| Crystal | Space group | System | Method | Remark | Result |
|---|---|---|---|---|---|
| zincblende BN | - | Ti interstitial | r²SCAN with HSE06 band edges | a lower state may be missing | most positive thermodynamically stable charge state 4 e; minimum stable charge state -1 e |
| SiBr2I(ads) → SiBr2(ads) + I(ads) on Si-terminated tetragonal WSi2(112) | - | - | RPBE//rev-vdW-DF2 | - | E_a from the adsorbed reactant 0.41 eV |
| polar Pca2₁ HfO2 containing Cd on 3.12% of cation sites together with compensating O-site vacancies on 1.56% of O sites | - | stress-free, one Hf31CdO63 SQS, monodomain, 1 = long axis, 3 = polarization direction with fluorite as the nonpolar reference | DFT (LDA) | not checked against measurements | piezoelectric modulus d33 -2.3 pm/V; piezoelectric modulus d31 -1.0 pm/V; piezoelectric modulus d32 -2.2 pm/V; piezoelectric modulus d15 -1.2 pm/V; piezoelectric modulus d24 7.4 pm/V; effective thin-film piezoelectric constant d33,f, clamped in plane, along c -3.38 pm/V |
| β-Si3N4 | P63/m | Ge on Si's site next to O on N's site, charge 0, spin 1/2, on the N site with 3 Si at a mean 1.73 Å, about Cs symmetry, nucleus: N with 2 Si at 1.72 Å and 1 Ge at 1.84 Å, 1.84 Å from the atom with the most spin | r²SCAN on HSE06 geometries | this charge is never the stable one | ¹⁴N quadrupole coupling constant e²qQ/h -1.92 MHz; net unpaired spin inside the atomic Voronoi polyhedron 0.139 electrons |
| otherwise clean Si0.5Ge0.5(001)-2×1 | - | reaction H* + H* → H2(g) (recombinative desorption) at the two atoms of one dimer (Si-H and Si-H), surface supercell of 2.46 nm² | transition-state theory on RPBE//r²SCAN+rVV10 | r2SCAN+rVV10 missed its lab check on barriers; one random arrangement of the alloy | log10 of the rate constant in s⁻¹ at 400 °C -3.2; log10 of the rate constant in s⁻¹ at 600 °C 0.7; log10 of the rate constant in s⁻¹ at 800 °C 3.1; log10 of the rate constant in s⁻¹ at 1000 °C 4.7 |
| m-HfO2 | - | N-on-O substitution, three-coordinate oxygen site, charge state -1, defect density 1 × 10^20 cm^-3, without electron-phonon scattering, orientationally averaged | PBEsol (partly with r²SCAN force constants) + T-matrix and Boltzmann transport | the same calculation in r2SCAN missed its lab check on dopants that give free carriers; the defect's scattering is probably a little low; the host's anharmonic force constants fit less well than usual | phonon thermal conductivity at room temperature with defect-induced force-constant changes but no mass difference 12.8 W/m-K |
| the gas-phase dissociative ionization e⁻ + BrO2 → BrO + O⁺ + 2 e⁻ | - | - | B2GP-PLYP-D3(BJ)//ωB97X-D3(BJ) | not checked against measurements | thermochemical reaction threshold ΔE(0 K) 15.79 eV |
| 4-cation-layer free-standing (0001) slab of hexagonal wurtzite ZnO (P63mc) | - | 2×2 periodicity, ion pairs adsorbed at 2 per 36 Å², OH⁻ on the positive side and H⁺ on the negative side | one-shot HSE06 on r²SCAN+rVV10 orbitals and geometries | not checked against measurements; sensitive to the arrangement of H; the k-mesh can miss a band edge | ionization energy at the positive polar face 5.30 eV; ionization energy of the negative polar surface 6.04 eV; electron affinity (EA) on the face with positive polarisation charge 2.39 eV; E_vac − E_CBM at the negative polar face 3.13 eV; calculated band gap E_g (counting any surface states) 2.9 eV |
| polar Pca2₁ Hf0.5Zr0.5O2 containing Sm on 18.8% of cation sites together with compensating O-site vacancies on 4.69% of O sites | - | unstressed, disorder represented by a single Hf13Zr13Sm6O61 quasirandom cell | r²SCAN+rVV10 | the polar phase is strongly distorted; a more distorted form of the stress-free polar phase is lower | effective CN of Sm 6.7; average bond length of Sm 2.339 Å; effective CN of Hf 6.5; average bond length of Hf 2.124 Å; effective CN of Zr 6.3; average bond length of Zr 2.136 Å |
| hydroxylated monoclinic ZrO2(-111), with 4.5 bridging OH per nm² | - | reaction Ru(EtCp)(NC4H4) → Ru(NC4H4)* + EtCp* (Ru(EtCp)(NC4H4) = (ethylcyclopentadienyl)(pyrrolyl)ruthenium), 1.33 nm² cell, gas at 10 Pa | transition-state theory on optB88-vdW//r²SCAN+rVV10 | r2SCAN+rVV10 missed its lab check on sticking probabilities; with estimated vibrations | log10 of the forward rate constant from the adsorbed state (s⁻¹) at 250 °C -13.2 |
| gas-phase dissociation SnCl4(NMe3)⁻ → SnCl3(NMe3) + Cl⁻ | - | - | ωB97M-V//ωB97X-D3(BJ) | not checked against measurements | ΔE of dissociation at 0 K 1.88 eV |
| amorphous InGaZnO4 (cooled at 3 K/ps) | - | O atom (bonded to 1 In, 1 Ga and 2 Zn at 1.87 to 2.27 Å), defect-free, quenched sample 3 | HSE06 on r²SCAN geometries | such values missed their lab check; a learned potential made the glass | NQCC C_Q for ¹⁷O 2.30 MHz |